Within r2SCAN, copper magnesium tin sulfide [No. 121] is found to have an ε_elec from r2SCAN of 7.70. Co1 Cr1 O4 Sc1 [No. 74] was studied in r2SCAN, where its modulus of rigidity (G) equals 74 GPa and its elastic modulus equals 195 GPa. Cl4 Ge7 Se12 [No. 81] was studied in r2SCAN+rVV10, where its volumetric mass density equals 4.21 g/cm³, its formation energy with respect to competing phases equals 4 meV per atom and its cohesive energy of the solid equals 3.36 eV atom⁻¹. Within PBEsol, a (0001) slab of C3 Mo2 Tc2 [No. 194] is found to have a vacuum work function of 4.46 eV. Interstitial N in La5Si4 [P41212] was studied in r2SCAN, where its interstitial nitrogen binding energy equals 2.38 eV, its relaxation volume of one N interstitial equals -4.2 Å³ and its change in total magnetic moment of the cell on adding one N atom equals -1.65 μ_B. The (131) surface of LiAu2 [Cmcm] (slab: large) was studied in r2SCAN, where its r²SCAN adsorption energy of H equals -0.08 eV, its r²SCAN adsorption energy of S equals -0.72 eV and its r2SCAN adsorption energy of H relative to that of S equals 0.64 eV. Li24Hf12AsN23 [P31m] was studied in HSE06, where its calculated band gap with SOC equals 2.39 eV. Al19 Co8 Li9 [No. 162] was studied in r2SCAN, where its mean atomic volume equals 12.6 A^3/atom. Within r2SCAN, the (2-1-13) surface of Fe8Ga [R-3] is found to have a vacuum work function of 4.75 eV. Within r2SCAN+rVV10, Br3 In1 Zn1 [No. 62] is found to have a magnetic moment per atom of 0.00 μB per atom. C4H2BN [No. 160] was studied in the Wannier-Mott model (on r2SCAN's masses and permittivity) (remark: by the Wannier-Mott model), where its calculated excitonic binding energy entering the optical bandgap equals 0.20 eV. Ba3 F1 H2 Lu3 O6 [No. 5] was studied in DD-r2SCANH with spin-orbit coupling, where its DD-r²SCANH direct–fundamental gap difference Eg,dir − Eg equals 0.17 eV. Cu12 Ge1 Se24 Si6 Sr5 [No. 5] was studied in r2SCANh, where its calculated direct band gap equals 2.00 eV, its volumetric mass density equals 4.92 g/cm³ and its formation energy with respect to competing phases equals 47 meV per atom. Within band alignment in G0W0 (on r2SCAN's bands), a (100) slab of beryllium bicarbonate [No. 15] is found to have a G0W0 ionization potential of the most stable surface of 10.44 eV and a G0W0 electron affinity of the most stable surface of 0.32 eV. Within HSE06, as a correction to r2SCAN+U+rVV10, the (11-23) surface of Ti3W(PO4)6 [R3] (remark: a learned potential puts a cut that couldn't be used 0.29 J/m² lower) is found to have a HSE06 ionization potential of 9.82 eV and an EA (HSE06, most stable surface) of 5.83 eV. A (010) slab of Ba4 O8 Te1 V2 [No. 9] was studied in r2SCAN, where its E_surf equals 0.60 J m-2.